First-principles data

At the DFT-r2SCAN level, the (0001) surface of Ac2ThN2 (P-3m1) shows a work function of 3.26 eV.
According to r2SCAN+rVV10, ytterbium silicide (YbSi2) (I41/amd, No. 141) has a cell volume per atom of 18.5 A^3/atom.